Calculated properties

ThCu2 (space group P6/mmm), (10-11) surface, 10.1 Å film
functional: r2SCAN
DOS within ~0.2 eV of EF: 0.786 states/eV per atom

Si₂Zr (space group #63), (001)-oriented surface, 3.7 Å thick film
functional: r2SCAN
remark: doubtful
DOS within ~0.2 eV of EF: 0.522 states/eV per atom

fluorite-type NiSi₂, (111)-oriented surface, 15.7 Å thick film
functional: LDA
DOS within ~0.2 eV of EF: 0.334 states/eV per atom

Ti5C2N3 (space group C2/m), (100) surface, 17.5 Å film
functional: PBE
DOS within ~0.2 eV of EF: 0.438 states/eV per atom

3R-TaS2 (space group R3m), sheet, 1 layer
functional: PBE
DOS within ~0.2 eV of EF: 0.738 states/eV per atom

TiZrN2 (space group P4/mmm), (110) surface, 8.8 Å film
functional: r2SCAN+SOC
DOS within ~0.2 eV of EF: 0.422 states/eV per atom

GeO₂, slab cut parallel to the (001) plane, ~9 Å thick, outermost O replaced by Se
functional: rev-vdW-DF2
DOS within ~0.2 eV of EF: 0.362 states/eV per atom

beta-La, (001)-oriented surface, 5.1 Å thick film
functional: PBE
DOS within ~0.2 eV of EF: 2.537 states/eV per atom

B20 GeRh, (001)-oriented surface, 9.7 Å thick film
functional: PBEsol
DOS within ~0.2 eV of EF: 0.547 states/eV per atom

AsGaNi₂ (space group #26), (010)-oriented surface, 17.4 Å thick film
functional: PBE
remark: doubtful
DOS within ~0.2 eV of EF: 0.402 states/eV per atom

CoNiGeSi (space group Pmn21), (010) surface, 10.5 Å film
functional: PBEsol
DOS within ~0.2 eV of EF: 0.771 states/eV per atom

Ag₂Al₃Co₂ (space group #8), (010)-oriented surface, 5.7 Å thick film
functional: SCAN
DOS within ~0.2 eV of EF: 0.774 states/eV per atom

CFe₂SiTh (space group #63), (100)-oriented surface, 5.8 Å thick film
functional: r2SCAN+rVV10
DOS within ~0.2 eV of EF: 0.749 states/eV per atom
electron spin polarization in an energy window around EF: -21.80 %
maximum local spin moment: 1.718 Bohr magnetons

AgAu₂Pd (space group #187), (112̄0)-oriented surface, 5.8 Å thick film
functional: PBE
DOS within ~0.2 eV of EF: 0.448 states/eV per atom

NiRuSi₂ (space group #123)
functional: PBE
DOS within ~0.2 eV of EF: 0.341 states/eV per atom
Fermi-surface average of vF: 4.789 10⁵ m/s

osbornite (NTi), (001)-oriented surface, 14.7 Å thick film
functional: PBE
DOS within ~0.2 eV of EF: 0.443 states/eV per atom

CoNiW₂ (space group #47), (110)-oriented surface, 8.7 Å thick film
functional: revPBE
DOS within ~0.2 eV of EF: 1.080 states/eV per atom

KNiS2 (space group C2/c)
functional: r2SCAN
DOS within ~0.2 eV of EF: 0.516 states/eV per atom

FeNi₃, slab cut parallel to the (111) plane, ~8 Å thick, outermost Ni replaced by Pd
functional: PBEsol
remark: doubtful
DOS within ~0.2 eV of EF: 0.953 states/eV per atom
electron spin polarization in an energy window around EF: -12.47 %
maximum local spin moment: 2.966 Bohr magnetons

body-centered cubic Sr, (001)-oriented surface, 16.3 Å thick film
functional: LDA
remark: doubtful
DOS within ~0.2 eV of EF: 1.466 states/eV per atom

Ba2SrPt3Sb3 (space group R32)
functional: optB88-vdW
DOS within ~0.2 eV of EF: 0.556 states/eV per atom

CaClMoS₂ (space group #119)
functional: LDA
DOS within ~0.2 eV of EF: 0.566 states/eV per atom

Al₂NiPt (space group #47), (110)-oriented surface, 8.5 Å thick film
functional: PBEsol
remark: doubtful
DOS within ~0.2 eV of EF: 0.501 states/eV per atom

Hf (space group #191), (0001)-oriented surface, 10.1 Å thick film
functional: PBE
DOS within ~0.2 eV of EF: 0.781 states/eV per atom

AuInSb₂ (space group #156), (112̄0)-oriented surface, 8.6 Å thick film
functional: PBEsol
remark: doubtful
DOS within ~0.2 eV of EF: 0.104 states/eV per atom

TiNbSi2 (space group Cmmm), (010) surface, 9.0 Å film
functional: LDA
DOS within ~0.2 eV of EF: 0.715 states/eV per atom

C₂NbTa (space group #187), (112̄0)-oriented surface, 7.3 Å thick film
functional: LDA
DOS within ~0.2 eV of EF: 0.517 states/eV per atom

PdSe₂ (space group #205), (111)-oriented surface, 11.0 Å thick film
functional: r2SCAN
DOS within ~0.2 eV of EF: 0.676 states/eV per atom

CeSn₃ (space group #221), (111)-oriented surface, 10.9 Å thick film
functional: PBE
DOS within ~0.2 eV of EF: 1.782 states/eV per atom

O₂W, slab cut parallel to the (100) plane, thickness ≈ 10 Å
functional: vdW-DF-cx
DOS within ~0.2 eV of EF: 0.376 states/eV per atom

Al₆Ni (space group #166)
functional: r2SCAN
DOS within ~0.2 eV of EF: 0.372 states/eV per atom

Mo₃Nb₂ (space group #139), (110)-oriented surface, 9.0 Å thick film
functional: PBEsol
DOS within ~0.2 eV of EF: 0.784 states/eV per atom